Computed values

CdGaAsS [R3m], neutral Cd vacancy, Cd-rich | r²SCAN | energy of formation: 3.13 eV
NdO12P4Rb [C2/c], neutral P vacancy, site 8f at 0.22 0.48 0.44, P-rich | r²SCAN | energy of formation: 10.57 eV
Bi2O2S [Pnnm], neutral Bi vacancy, Bi-rich | r²SCAN | energy of formation: 4.49 eV
Er2Sc3Tb6Y [C2/m], neutral Y vacancy, Y-rich | r²SCAN (remark: Another defect let the crystal relax to a form that is 16 meV per atom lower, so the crystal is unstable at 0 K, and these numbers are for the undistorted form) | energy of formation: 1.67 eV
BCo3 [Pnma], neutral B vacancy, B-rich | r²SCAN | energy of formation: 1.02 eV
B2 ErZn, neutral Er vacancy, Er-rich | r²SCAN | energy of formation: 2.37 eV
A15 SiV3, neutral vanadium vacancy, V-rich | r²SCAN | energy of formation: 2.39 eV
S3Sr [P-421m], neutral S vacancy, site 2c at 0 0.5 0.19, S-rich | r²SCAN | energy of formation: 0.73 eV
Nb3PbS6 [P63/mcm], neutral Nb vacancy, site 4c at 1/3 2/3 0.25, Nb-rich | r²SCAN | energy of formation: 5.26 eV
O6WY2 [P212121], neutral O vacancy, site 4a at 0.24 0.32 0.02, O-rich | r²SCAN | energy of formation: 5.23 eV
Bi6O20SrV4 [P-1], neutral Sr vacancy, Sr-rich | r²SCAN | energy of formation: 10.13 eV
ThCr2Si2-type As2Rh2Sr, neutral Rh vacancy, Rh-rich | r²SCAN | energy of formation: 1.03 eV
P3Sn [R-3m], neutral Sn vacancy, Sn-rich | r²SCAN | energy of formation: 0.91 eV
Cr3Cu2HfS8 [Pmna], neutral Hf vacancy, Hf-rich | r²SCAN | energy of formation: 7.56 eV
B2CaRh3 [P6/mmm], neutral Ca vacancy, Ca-rich | r²SCAN | energy of formation: 1.83 eV
WC-type MoN, neutral Mo vacancy, Mo-rich | r²SCAN | energy of formation: -1.03 eV